Formula	System	Functional	Remark	Thermochemical threshold energy at 0 K [eV]
Hf(NH2)⁺ + Cl + 2e⁻ channel in electron ionization of gaseous HfCl(NH2)	-	PBE0-D3(BJ)//ωB97X-D3(BJ)	not checked against measurements; the spin-orbit correction may lower a closed shell slightly too much	11.45
AsHBr⁺ + H + 2e⁻ channel in electron ionization of gaseous AsH2Br	-	CCSD(T)//ωB97X-D3(BJ)	not checked against measurements	11.66
dissociative electron attachment to gas-phase POBr2 yielding PBr2⁻ + O	-	CCSD(T)//ωB97X-D3(BJ)	not checked against measurements	2.93
gas-phase dissociative ionization e⁻ + PdCp → Pd⁺ + Cp + 2 e⁻	-	CCSD(T)//ωB97X-D3(BJ)	not checked against measurements; a structure keeps a stray imaginary mode	10.21
dissociative electron attachment to gas-phase AlBr2 yielding AlBr⁻ + Br	-	ωB97M-V//ωB97X-D3(BJ)	not checked against measurements	2.00
dissociative electron attachment to gas-phase PO2(OH) yielding PO(OH)⁻ + O	-	ωB97M-V//ωB97X-D3(BJ)	not checked against measurements	4.61
gas-phase dissociative ionization e⁻ + SnCl(NMe2)2 → SnCl(NMe2)⁺ + NMe2 + 2 e⁻	-	r²SCAN-D4//ωB97X-D3(BJ)	not checked against measurements; a structure keeps a stray imaginary mode	8.47
the gas-phase dissociative ionization e⁻ + Hacac → CH3C(CH)OH + CH3CO⁺ + 2 e⁻	parent molecule: acetylacetone (enol)	r²SCAN-D4//ωB97X-D3(BJ)	-	11.67